Calculated properties

Within hybrid DFT (HSE06), the hydrogen interstitial (H_i) in the vicinity of the bixbyite In2O3(001)–amorphous Al2O3 interface (2.6 Å into the bixbyite In2O3 from interface 2, bonded to 1 O at charge +1, bonded to 1 Al + 1 In at charge -1) (remark: one site in one model; a metastable level; not converged with the cell's size; its depth differs with its charge; this method missed its lab check; includes rebonding) is found to have a vertical level above valence band of bixbyite In2O3 (charge 0 to -1) of 3.42 eV, an E_rel (q: 0 → -1, after the vertical transition) of 1.98 eV, a vertical level above valence band of bixbyite In2O3 (charge -1 to 0) of 0.49 eV, an E_rel (q: -1 → 0, after the vertical transition) of 0.95 eV and a ΔQ (0/-1) of 14.6 amu^½ Å.